Computed values

compound & space group & case & theory & lattice constant a [Å] & lattice constant b [Å] & lattice constant c [Å] & mean distance from the doped site to its 12 nearest neighbours [Å] & change in volume per atom [%] \\
\hline
Pd7Ag5 & Pmm2 & Pt substituting for Pd (site 1 of 5), 1 in 21 & r2SCAN & 2.805 & 8.418 & 8.026 & 2.820 & 0.041 \\